Calculated properties

DD-PBE0 on HSE06 geometries run on w-aluminium nitride, W_Al defect, charge +1, spin 1, about C3v symmetry, nucleus: N with 3 Al at 1.91 Å and 1 W at 2.09 Å, 2.09 Å from the atom with the most spin finished: ¹⁴N isotropic hyperfine coupling constant = -2.59 MHz, ¹⁴N anisotropic hyperfine constant b (A∥ = a + 2b) = -1.24 MHz, quadrupolar coupling constant CQ for nitrogen-14 = 0.90 MHz, Voronoi atomic spin population ρ = 0.093 electrons
HSE06 run on alpha-gallium(III) nitride, K_Ga defect, charge 0, spin 1, about Cs symmetry, nucleus: N with 4 Ga at 1.92 to 1.96 Å, 2.84 Å from the atom with the most spin, mean of 2 alike finished: ¹⁴N isotropic hyperfine coupling constant = 2.18 MHz, ¹⁴N anisotropic hyperfine constant b (A∥ = a + 2b) = 1.22 MHz, quadrupolar coupling constant CQ for nitrogen-14 = -0.20 MHz, asymmetry parameter η = 0.81, Voronoi atomic spin population ρ = 0.041 electrons, integrated s spin density inside the atomic PAW sphere = 0.002 electrons